crystal, symmetry, case, method, remark, result, observed
monoclinic BiSbSTe2, "Pm, monoclinic", -, GGA-PBEsol, -, computed band gap Eg 0.2 eV, -
trigonal Ga2InN3, "P3m1, trigonal", "neutral Vac_{Ga} (site 2 of 2), 24-atom supercell, referenced to the pure elements", PBE+D3, doubtful: it includes the strain energy of another functional's geometry, formation energy 7.0 eV, -
rhombohedral CaAg4Bi2, "R-3m, rhombohedral", -, GGA-PBE, -, density of states N(E) averaged over approximately EF ± 0.2 eV 0.179 states/eV per atom; c11 93.30 GPa; c12 43.67 GPa; c13 30.47 GPa; c33 60.25 GPa; c44 4.13 GPa, -
α-cristobalite silica, -, "neutral O_{i}, in the oxygen-rich limit, using a cell of 24 atoms", MACE-MPA-0 (machine-learned potential), -, formation energy 1.8 eV, -
zinc-blende GaN, F-43m, "(110) surface, 6.4 Å film", GGA-PBE, -, electron affinity (EA) 3.9 eV, GaN (P63mc): electron affinity 4.11 eV (n-type)
rhombohedral PbPTe3, "R-3, rhombohedral", -, DFT-LDA, -, V/N 31 Å^3/atom, -
Sr2Ca2Sb2O, Imm2, "neutral Sr-on-Ca antisite (14-fold site), 35-atom cell, from the pure elements", MACE-MPA-0 (machine-learned potential), -, formation energy 0.3 eV, -
trigonal WSiC2(11-20) slab, "P3m1, trigonal", 7.7 Å thick layer, GGA-PBEsol, -, computed band gap Eg 0.0 eV, -
monoclinic Ge5STe4(010) slab, "Cm, monoclinic", 6.2 Å thick layer, GGA-PBE, -, ionization energy 5.0 eV, -
hexagonal Ta3AlC2, "P63/mmc, hexagonal", "Fe_{Al}, 25% Fe doping", GGA-PBE, -, a-axis lattice constant 3.108 Å; unit-cell parameter c 19.01 Å; mean distance between the dopant and its 12 nearest neighbours 2.883 Å; per-atom volume change ΔV/V0 -1.074 %, -
orthorhombic TiVO4, "Cmmm, orthorhombic", -, PET-OMat-S (machine-learned potential), -, V/N 11 Å^3/atom, -
monoclinic In2Ga3As5(100) slab, "C2, monoclinic", 18.5 Å thick layer, HSE06@PBE, -, electron affinity (EA) 3.7 eV, -